Computed values

Crystal  Space group  Case  Method  Result
VSnPtS₆  Cm  neutral vanadium self-interstitial, supercell of 27 atoms  PBEsol+DMFT  highest long-lived on-site d-electron moment in the paramagnetic (PM) phase 2.224 μ_B; maximum equal-time d-shell moment 2.559 μ_B
RhNiCu₄  P4/mmm  -  MACE-MPA-0 (machine-learned potential)  wavenumber of the lowest-lying optical phonon at the Brillouin zone centre (negative if imaginary) 81.29 cm⁻¹